{"formula": "Ru5Si3", "sg": "Pbam", "xc": "r2SCAN+rVV10//rev-vdW-DF2", "remark": "not checked against measurements", "Gibbs energy of formation, harmonic approximation, 200 °C [eV per atom]": -0.477, "Gibbs energy of formation, harmonic approximation, 300 °C [eV per atom]": -0.480, "Gibbs energy of formation, harmonic approximation, 400 °C [eV per atom]": -0.482}
{"formula": "MoI2 (molybdenum(II) iodide)", "sg": "Cmce", "xc": "optB88-vdW//rev-vdW-DF2", "remark": "not checked against measurements", "ΔG_f(200 °C) from Mo(s) and I2(g, 1 bar), harmonic approximation [eV per atom]": -0.391, "ΔG_f(300 °C) from Mo(s) and I2(g, 1 bar), harmonic approximation [eV per atom]": -0.337, "ΔG_f(400 °C) from Mo(s) and I2(g, 1 bar), harmonic approximation [eV per atom]": -0.283}
{"formula": "Ni3Al4", "sg": "Ia-3d", "xc": "RPBE//rev-vdW-DF2", "remark": "not checked against measurements", "Gibbs energy of formation, harmonic approximation, 200 °C [eV per atom]": -0.590, "Gibbs energy of formation, harmonic approximation, 300 °C [eV per atom]": -0.587, "Gibbs energy of formation, harmonic approximation, 400 °C [eV per atom]": -0.583}
{"formula": "Mo4P3", "sg": "Pnma", "xc": "RPBE//rev-vdW-DF2", "remark": "not checked against measurements", "harmonic Gibbs free energy of formation at 200 °C from solid Mo and black phosphorus [eV per atom]": -0.542, "harmonic Gibbs free energy of formation at 300 °C from solid Mo and black phosphorus [eV per atom]": -0.539, "harmonic Gibbs free energy of formation at 400 °C from solid Mo and black phosphorus [eV per atom]": -0.537}
{"formula": "RuAl6", "sg": "Cmcm", "xc": "r2SCAN+rVV10//rev-vdW-DF2", "remark": "not checked against measurements; has imaginary modes", "Gibbs energy of formation, harmonic approximation, 200 °C [eV per atom]": -0.331, "Gibbs energy of formation, harmonic approximation, 300 °C [eV per atom]": -0.329, "Gibbs energy of formation, harmonic approximation, 400 °C [eV per atom]": -0.328}
{"formula": "IrB (iridium monoboride)", "sg": "Cmcm", "xc": "rev-vdW-DF2", "remark": "not checked against measurements", "Gibbs energy of formation, harmonic approximation, 200 °C [eV per atom]": -0.215, "Gibbs energy of formation, harmonic approximation, 300 °C [eV per atom]": -0.218, "Gibbs energy of formation, harmonic approximation, 400 °C [eV per atom]": -0.221}
{"formula": "ZrBr (zirconium(I) bromide)", "sg": "R-3m", "xc": "RPBE//rev-vdW-DF2", "remark": "not checked against measurements; its phonons are doubtful", "ΔG_f(200 °C) from Zr(s) and Br2(g, 1 bar), harmonic approximation [eV per atom]": -0.730, "ΔG_f(300 °C) from Zr(s) and Br2(g, 1 bar), harmonic approximation [eV per atom]": -0.686, "ΔG_f(400 °C) from Zr(s) and Br2(g, 1 bar), harmonic approximation [eV per atom]": -0.641}
{"formula": "ZrBr2 (zirconium(II) bromide)", "sg": "R-3", "xc": "rev-vdW-DF2", "remark": "not checked against measurements; has imaginary modes; open d shells are described poorly without a U", "ΔG_f(200 °C) from Zr(s) and Br2(g, 1 bar), harmonic approximation [eV per atom]": -1.205, "ΔG_f(300 °C) from Zr(s) and Br2(g, 1 bar), harmonic approximation [eV per atom]": -1.152, "ΔG_f(400 °C) from Zr(s) and Br2(g, 1 bar), harmonic approximation [eV per atom]": -1.099}
{"formula": "Ir2P (diiridium phosphide)", "sg": "Fm-3m", "xc": "optB88-vdW//rev-vdW-DF2", "remark": "not checked against measurements", "harmonic Gibbs free energy of formation at 200 °C from solid Ir and black phosphorus [eV per atom]": -0.318, "harmonic Gibbs free energy of formation at 300 °C from solid Ir and black phosphorus [eV per atom]": -0.317, "harmonic Gibbs free energy of formation at 400 °C from solid Ir and black phosphorus [eV per atom]": -0.316}
{"formula": "rhombohedral VI3", "sg": "R-3", "xc": "optB88-vdW//rev-vdW-DF2", "remark": "not checked against measurements; open d shells are described poorly without a U", "ΔG_f(200 °C) from V(s) and I2(g, 1 bar), harmonic approximation [eV per atom]": -0.564, "ΔG_f(300 °C) from V(s) and I2(g, 1 bar), harmonic approximation [eV per atom]": -0.506, "ΔG_f(400 °C) from V(s) and I2(g, 1 bar), harmonic approximation [eV per atom]": -0.448}
{"formula": "α-moly disilicide", "sg": "I4/mmm", "xc": "RPBE//rev-vdW-DF2", "remark": "not checked against measurements", "Gibbs energy of formation, harmonic approximation, 200 °C [eV per atom]": -0.455, "Gibbs energy of formation, harmonic approximation, 300 °C [eV per atom]": -0.453, "Gibbs energy of formation, harmonic approximation, 400 °C [eV per atom]": -0.451}
{"formula": "L10 NiZn", "xc": "RPBE//rev-vdW-DF2", "remark": "not checked against measurements", "Gibbs energy of formation, harmonic approximation, 200 °C [eV per atom]": -0.216, "Gibbs energy of formation, harmonic approximation, 300 °C [eV per atom]": -0.213, "Gibbs energy of formation, harmonic approximation, 400 °C [eV per atom]": -0.209}
{"formula": "zinc-blende aluminum monophosphide", "sg": "F-43m", "xc": "optB88-vdW//rev-vdW-DF2", "remark": "not checked against measurements; has imaginary modes", "harmonic Gibbs free energy of formation at 200 °C from solid Al and black phosphorus [eV per atom]": -0.741, "harmonic Gibbs free energy of formation at 300 °C from solid Al and black phosphorus [eV per atom]": -0.737, "harmonic Gibbs free energy of formation at 400 °C from solid Al and black phosphorus [eV per atom]": -0.732}
{"formula": "Cu2P7", "sg": "C2/m", "xc": "r2SCAN+rVV10//rev-vdW-DF2", "remark": "not checked against measurements", "harmonic Gibbs free energy of formation at 200 °C from solid Cu and black phosphorus [eV per atom]": -0.143, "harmonic Gibbs free energy of formation at 300 °C from solid Cu and black phosphorus [eV per atom]": -0.141, "harmonic Gibbs free energy of formation at 400 °C from solid Cu and black phosphorus [eV per atom]": -0.140}
{"formula": "NiBr2 (nickelous bromide)", "sg": "R-3m", "xc": "r2SCAN+rVV10//rev-vdW-DF2", "remark": "not checked against measurements; open d shells are described poorly without a U", "ΔG_f(200 °C) from Ni(s) and Br2(g, 1 bar), harmonic approximation [eV per atom]": -0.656, "ΔG_f(300 °C) from Ni(s) and Br2(g, 1 bar), harmonic approximation [eV per atom]": -0.604, "ΔG_f(400 °C) from Ni(s) and Br2(g, 1 bar), harmonic approximation [eV per atom]": -0.553}
{"formula": "zinc-blende boron monophosphide", "sg": "F-43m", "xc": "optB88-vdW//rev-vdW-DF2", "remark": "not checked against measurements", "free energy of formation from the elements (α-rhombohedral boron + black phosphorus) at 200 °C, harmonic approximation [eV per atom]": -0.427, "free energy of formation from the elements (α-rhombohedral boron + black phosphorus) at 300 °C, harmonic approximation [eV per atom]": -0.422, "free energy of formation from the elements (α-rhombohedral boron + black phosphorus) at 400 °C, harmonic approximation [eV per atom]": -0.417}
{"formula": "Pd5B2", "sg": "C2/c", "xc": "optB88-vdW//rev-vdW-DF2", "remark": "not checked against measurements; counts from a falsely ferromagnetic state of an element", "Gibbs energy of formation, harmonic approximation, 200 °C [eV per atom]": -0.248, "Gibbs energy of formation, harmonic approximation, 300 °C [eV per atom]": -0.252, "Gibbs energy of formation, harmonic approximation, 400 °C [eV per atom]": -0.256}
{"formula": "Sc7Cl12", "sg": "R-3", "xc": "rev-vdW-DF2", "remark": "not checked against measurements; has imaginary modes; its phonons are doubtful; open d shells are described poorly without a U", "ΔG_f(200 °C) from Sc(s) and Cl2(g, 1 bar), harmonic approximation [eV per atom]": -1.708, "ΔG_f(300 °C) from Sc(s) and Cl2(g, 1 bar), harmonic approximation [eV per atom]": -1.657, "ΔG_f(400 °C) from Sc(s) and Cl2(g, 1 bar), harmonic approximation [eV per atom]": -1.606}
{"formula": "rutile-type cobaltous fluoride", "xc": "optB88-vdW//rev-vdW-DF2", "remark": "not checked against measurements; open d shells are described poorly without a U", "ΔG_f(200 °C) from Co(s) and F2(g, 1 bar), harmonic approximation [eV per atom]": -1.652, "ΔG_f(300 °C) from Co(s) and F2(g, 1 bar), harmonic approximation [eV per atom]": -1.601, "ΔG_f(400 °C) from Co(s) and F2(g, 1 bar), harmonic approximation [eV per atom]": -1.551}
{"formula": "Cu5Zn8", "sg": "I-43m", "xc": "r2SCAN+rVV10//rev-vdW-DF2", "remark": "not checked against measurements", "Gibbs energy of formation, harmonic approximation, 200 °C [eV per atom]": -0.123, "Gibbs energy of formation, harmonic approximation, 300 °C [eV per atom]": -0.121, "Gibbs energy of formation, harmonic approximation, 400 °C [eV per atom]": -0.120}
{"formula": "CrB-type scandium monosilicide", "xc": "RPBE//rev-vdW-DF2", "remark": "not checked against measurements", "Gibbs energy of formation, harmonic approximation, 200 °C [eV per atom]": -0.791, "Gibbs energy of formation, harmonic approximation, 300 °C [eV per atom]": -0.788, "Gibbs energy of formation, harmonic approximation, 400 °C [eV per atom]": -0.784}
{"formula": "rock-salt nickel monohydride", "xc": "rev-vdW-DF2", "remark": "not checked against measurements", "ΔG_f(200 °C) from Ni(s) and H2(g, 1 bar), harmonic approximation [eV per atom]": 0.090, "ΔG_f(300 °C) from Ni(s) and H2(g, 1 bar), harmonic approximation [eV per atom]": 0.119, "ΔG_f(400 °C) from Ni(s) and H2(g, 1 bar), harmonic approximation [eV per atom]": 0.148}
{"formula": "Zn3N2", "sg": "Ia-3", "xc": "RPBE//rev-vdW-DF2", "remark": "not checked against measurements", "ΔG_f(200 °C) from Zn(s) and N2(g, 1 bar), harmonic approximation [eV per atom]": 0.419, "ΔG_f(300 °C) from Zn(s) and N2(g, 1 bar), harmonic approximation [eV per atom]": 0.457, "ΔG_f(400 °C) from Zn(s) and N2(g, 1 bar), harmonic approximation [eV per atom]": 0.494}
{"formula": "Pd6P", "sg": "P2_1/c", "xc": "RPBE//rev-vdW-DF2", "remark": "not checked against measurements; counts from a falsely ferromagnetic state of an element", "harmonic Gibbs free energy of formation at 200 °C from solid Pd and black phosphorus [eV per atom]": -0.331, "harmonic Gibbs free energy of formation at 300 °C from solid Pd and black phosphorus [eV per atom]": -0.333, "harmonic Gibbs free energy of formation at 400 °C from solid Pd and black phosphorus [eV per atom]": -0.335}